r²SCAN+rVV10 predicts that the etch step *La + *OH + HBr(g) → *La-Br + H2O(g) (HBr turning OH into H2O) on hydroxylated hexagonal La2O3(0001), with 10.0 OH per nm² (surface unit cell of 1.20 nm²) (remark: the saddle covers only a later part of the step; the saddle may be that of another motion; the surface has many forms, and lower ones may exist; the surface is metastable, as it has a lower form) has a La-Br distance at the transition state (a bond that the reaction forms) of 4.21 Å, a O-H distance at the transition state (a bond that the reaction forms) of 0.97 Å, a Br-H distance at the transition state (a bond that the reaction breaks) of 2.59 Å, a O-La distance at the transition state (a bond that the reaction breaks, shorter of two) of 4.11 Å, a O-La distance at the transition state (a bond that the reaction breaks, longer of two) of 4.71 Å and a lower bound on the transition state's imaginary frequency of 30 cm-1.